Computed values

compound, space group, system, functional, remark, volume [Å³/atom]
TiTaAl6, P4/mmm, -, EAM (force field), -, 16.8
W2IrCo, Pmmm, -, DFT-PBEsol, -, 13.8
Sc3CoNiPt, I4/mmm, -, PET-OMat-S (machine-learned potential), -, 16.4
ordered In0.4Al0.6As0.6P0.4, Imm2, 2 GPa, DFT-PBEsol, -, 23.2
Fe3CoMn2, P4/mmm, -, DFT-HSE06, doubtful: the cell isn't fully relaxed, 13.8
CdPt5P, P4/mmm, -, PET-OMat-S (machine-learned potential), -, 16.1
Fe2Pd, Cmmm, -, DFT (LDA), -, 11.9
ordered Ga0.25Al0.75N, P-43m, 5 GPa, DFT-r2SCAN, -, 10.4